vdW-DF3-opt1 run on Pb2AlYMg (space group P3m1) finished: volume = 26.9 Å³/atom
r²SCAN run on Ga2Ru4Sc3Hf3 (space group I4/mmm) finished: volume = 17.2 Å³/atom
GGA-PBEsol run on CoPd3Ni8 (space group C2/m) finished: volume = 11.6 Å³/atom
SOGGA run on GaAuTe2 (space group I-42d) finished: volume = 29.1 Å³/atom